1. Al₂Ir₆B, (111) film, thickness ≈ 9 Å, indices referred to the ordered cell: LDA calculated band gap 0.0 eV
2. trigonal CoS₂O₆F₂ (space group No. 147): rVV10 shear modulus (Hill average) 16.63 GPa, Young's modulus (Hill average) 40.42 GPa, elastic constant C11 56.65 GPa, elastic constant C12 9.44 GPa, elastic constant C13 14.96 GPa, elastic constant C33 28.74 GPa
3. triclinic ordered SnS₁.₅Te₀.₅ (space group No. 1), Cl_Te center (site 1 of 2), substitution level 1/4: rVV10 substitution energy -1.6 eV
4. orthorhombic Ru₆V₅Si (space group No. 65): PBEsol elastic Debye temperature 425.1 K
5. ReGaSi (space group P4/nmm), Al substituting for Ga, 1 in 16: HSE06 calculated widest gap near the Fermi level 0.723 eV, calculated gap between filled and empty levels 0.723 eV
6. rhombohedral Al₂Ti₃Hf₂C₃ (space group No. 166), V_Al× center, 40-atom cell, chemical potentials of the pure elements: PET-OMat-S (machine-learned potential) formation energy 2.5 eV
7. monoclinic NiC₂N₂S₂ (space group No. 12), N_S× center, 42-atom cell, chemical potentials of the pure elements: r2SCAN+rVV10 formation energy 1.9 eV
8. rhombohedral SnGeIn₄Se₈ (space group No. 160), Sn_In× center (6-fold site), 28-atom host supercell: r²SCAN density of states within about 0.4 eV of the Fermi level 0.239 states/eV per atom